First-principles data

Compound	System	Method	Remark	Result
Ce-doped β-Ga2O3 (C2/m, 1.67% of Ga sites substituted, 6.3×10²⁰ cm⁻³)	charge-neutral periodic doping, site bonded to 6 oxygen atoms, cell fixed to the undoped r2SCAN lattice, no spin-orbit interaction	LAK on r²SCAN geometries	the same calculation in HSE06 missed its lab check; dopant states pin the Fermi level, so the carrier count is an estimate	calculated change in the band gap on doping (between the host-like band edges) 0.077 eV
a Si dangling bond (backed by three Si) near the interface of HfSiO4 on Si(001)	0.5 Å into the Si from interface 2, the lower (001) face of Si against HfSiO4, total charge 0, reaction: Si• + HCl → Si-Cl + H	HSE06	one path at one site in one model; a route with other bond changes is lower; the released atom ends up bonded, not free; not checked against measurements	forward barrier 0.63 eV; reverse barrier 1.95 eV
polar orthorhombic (Pca2_1) ZrO2, La on 3.12% of cation sites, Sc on 3.12% of cation sites, compensating O vacancies on 1.56% of O sites	no applied stress, random alloy modelled by one Zr30LaScO63 SQS, single-domain, axis convention: 1 the longest axis, 3 parallel to P on the fluorite-referenced branch	r²SCAN	not checked against measurements	elastic constant C11 338 GPa; elastic constant C22 361 GPa; elastic constant C33 364 GPa; elastic constant C23 118 GPa; elastic constant C13 101 GPa; elastic constant C12 129 GPa
free-standing (011) slab of nonpolar orthorhombic (Pbcn) Hf0.5Zr0.5O2 with 8 cation layers	orientation given in the axes of a 4.9 × 5.7 × 5.2 Å cell, Hf planes alternating with Zr planes, 2 H2O per surface, in-plane cell area 38 Å²	r²SCAN+rVV10	not checked against measurements; it may have no barrier to the lower form; only metastable	surface stress along the cell's 4.95 Å edge (positive if tensile) -1.27 N/m; surface stress perpendicular to the cell's 4.95 Å edge (positive if tensile) 1.71 N/m; magnitude of the shear surface stress along the cell's 4.95 Å edge 0.12 N/m